Computed values

## ordered Ge0.75Si0.25O2 (Immm, No. 71), neutral vacant O site (Va_O) (site 3 of 3), simulation box of 36 atoms
DFT (r2SCAN) results
mean outward shift of the defect site's first shell of neighbours: -0.081 Å
largest shift of a host atom: 0.103 Å

## ScCd3 (P6_3/mmc, No. 194)
DFT-PBEsol results
density of states within about 0.2 eV of the Fermi level: 0.625 states/eV per atom

## Cd2SSe (P3m1)
DFT (LDA) results
calculated widest gap near the Fermi level: 0.484 eV
calculated gap between filled and empty levels: 0.484 eV

## SnCSi6 (R3m)
DFT-PBEsol results
calculated band gap: 0.00 eV

## ordered Sn0.2Ge0.8 (C2/m, No. 12), neutral Sn-on-Ge antisite (Sn_Ge) (site 2 of 4), 30-atom host supercell, Ge-rich regime
DFT-PBE results
remark: doubtful: it includes the strain energy of another functional's geometry
formation energy: 0.12 eV

## BiSbTe3, sheet
DFT-PBEsol results
electron affinity: 4.42 eV

## ordered Sb2Se0.5Te2.5 (C2/m, No. 12), (010) surface plane, slab thickness = 8.5 Å
DFT-PBEsol results
ionization potential: 4.77 eV

## Ga3AsSb2 (P3m1, No. 156)
DFT-PBE results
remark: doubtful
density of states within about 0.2 eV of the Fermi level: 0.024 states/eV per atom

## In7PAs6 (R3), neutral Cu interstitial, 28-atom cell, from the pure elements
r²SCAN+D3(BJ) results
remark: doubtful: it includes the strain energy of another functional's geometry
formation energy: 1.90 eV

## ScAu2In, (110) surface slab, approx. thickness 7 Å, Pd instead of the outermost Au
AM05 results
remark: doubtful
density of states within about 0.2 eV of the Fermi level: 0.569 states/eV per atom

## ordered Mg0.4Zn0.6S (R3m, No. 160), (11-20) surface plane, slab thickness = 3.9 Å
DFT-PBEsol results
ionization potential: 6.30 eV

## KCoMnAs2 (I-4m2, No. 119)
DFT-PBEsol results
density of states within about 0.2 eV of the Fermi level: 0.383 states/eV per atom
spin polarisation near the Fermi level: -29.77 %
largest spin moment on one atom: 2.058 μB

## ordered In0.4Ga0.6As (C2, No. 5)
PET-MAD-S 1.6 (machine-learned potential) results
formation energy: -0.41 eV per atom

## RuIrSi4 (R-3m, No. 166)
DFT-PBEsol results
lattice constant a: 3.829 Å
lattice constant c: 21.26 Å
density: 7.486 g/cm³
mean distance to the nearest neighbour: 2.456 Å
shortest distance between two atoms: 2.451 Å

## AgCuNiSn (F-43m, No. 216), (110) surface plane, slab thickness = 6.6 Å
DFT-PBE results
work function: 4.57 eV

## zinc-blende MgO
r²SCAN0 results
calculated band gap: 6.40 eV
expt.: MgO (magnesia, Fm-3m): band gap 7.8 eV

## AgInGe2O6 (R-3), (11-20) surface, 10.4 Å film
DFT-PBEsol results
surface energy: 0.47 J/m²

## YSc2N3 (P-3m1, No. 164), C on the N site (C_N) (site 3 of 3), x_C = 16.7%
hybrid DFT (HSE06) results
calculated gap between filled and empty levels: 0.000 eV

## YB2C2 (P4/mbm, No. 127), La on the Y site (La_Y), site fraction 1/8
DFT-PBEsol results
density of states within about 0.4 eV of the Fermi level: 0.173 states/eV per atom

## ordered Mg0.6Zn0.4O (C2/m, No. 12), neutral vacant O site (Va_O) (next to 5 Mg and 1 Zn), relative to the pure elements, supercell of 30 atoms
DFT-PBEsol results
formation energy: 6.03 eV

## CuSnO2 (P4mm, No. 99)
DFT (LDA) results
volume: 14.6 Å³ per atom

## AuSb2 (Pa-3, No. 205), (001) surface plane, slab thickness = 10.2 Å
DFT (r2SCAN) results
remark: doubtful: it includes the strain energy of another functional's geometry
surface energy: 0.35 J/m²

## ScHfZr2N (Cmc2_1, No. 36)
PET-OMat-S (machine-learned potential) results
formation energy: -0.73 eV per atom

## Ge2Sc2Te5 (P-3m1), neutral H interstitial, 36-atom cell
rVV10 results
largest shift of a host atom: 0.111 Å

## As2Se3, sheet
HSEsol results
calculated widest gap near the Fermi level: 2.123 eV
calculated gap between filled and empty levels: 2.123 eV

## Mg2GeSiO6 (R3), neutral Mg-on-Si antisite, 40-atom cell, from the pure elements
DFT-PBE results
formation energy: 5.55 eV

## Ta2O5 (Cmmm), neutral Ta interstitial, 28-atom cell
DFT-PBEsol results
largest shift of a host atom: 0.921 Å

## corundum-type Ga2O3, (0001) surface plane, slab thickness = 6.8 Å
MACE-MPA-0 (machine-learned potential) results
surface energy: 0.90 J/m²

## ordered Zr0.5Ti0.5O2 (P2/c, No. 13), vanadium on the Zr site, site fraction 1/6
RPBE results
net spin moment of the cell: 1 μB
largest spin moment on one atom: 0.906 μB

## CuSe (P4/nmm)
r²SCAN+D3(BJ) results
density of states within about 0.2 eV of the Fermi level: 0.667 states/eV per atom
mean Fermi velocity: 4.595 10⁵ m/s

## Ru3PtO8 (Cmmm, No. 65)
DFT-PBEsol results
lattice constant a: 6.326 Å
lattice constant b: 6.354 Å
lattice constant c: 6.226 Å

## ScSbSe2Te (R3m, No. 160), two-dimensional structure, 1 layer thick
DFT (LDA) results
hole mass (harmonic mean over directions): 0.208 m_e